DFT results

GeSi3C3Sn [P3m1]
functional: r2SCAN+D3(BJ)
enthalpy of formation: 0.34 eV per atom

Al2AsPO8 [I-4]
functional: PBEsol
enthalpy of formation: -2.38 eV per atom

TiSnSe2S2, sheet
functional: PBEsol
remark: doubtful: it includes the strain energy of another functional's geometry
enthalpy of formation: -0.73 eV per atom

aluminum antimonide [I-4m2]
functional: SevenNet-l3i5 (machine-learned potential)
enthalpy of formation: 0.06 eV per atom
measured: AlSb (zincblende, F-43m): formation enthalpy -50.4 kJ/mol, or -0.261 eV/atom (298.15 K)

Sc2In4O9 [Cm]
functional: PBE
remark: doubtful: it includes the strain energy of another functional's geometry
enthalpy of formation: -2.15 eV per atom

InAl5P6 [Cm]
functional: revPBE+D3(BJ)
remark: doubtful: it includes the strain energy of another functional's geometry
enthalpy of formation: -0.46 eV per atom

γ-SnF2 [P41212]
functional: PET-MAD-S 1.6 (machine-learned potential)
enthalpy of formation: -2.41 eV per atom
measured: SnF2 (C2/c): formation enthalpy -2.24 eV/atom (298.15 K)

TaMo2SnSe8 [P-6m2]
functional: r2SCAN
remark: doubtful: it includes the strain energy of another functional's geometry
enthalpy of formation: -0.54 eV per atom